{"compound": "ZnCa2As2", "space_group": "Cmc21", "method": "GGA-PBEsol", "shear sound speed (polycrystalline) [km s⁻¹]": 2.738, "Debye temperature from elastic wave velocities [K]": 317.9}
{"compound": "Fe5Pb", "space_group": "P-3m1", "method": "GGA-PBEsol", "shear sound speed (polycrystalline) [km s⁻¹]": 2.366, "Debye temperature from elastic wave velocities [K]": 335.9}
{"compound": "K2In2Si3GeO12", "space_group": "P1", "method": "GGA-PBEsol", "shear sound speed (polycrystalline) [km s⁻¹]": 3.497, "Debye temperature from elastic wave velocities [K]": 498.3}
{"compound": "RuOsSrO6", "space_group": "P312", "method": "GGA-PBEsol", "shear sound speed (polycrystalline) [km s⁻¹]": 2.421, "Debye temperature from elastic wave velocities [K]": 338.0}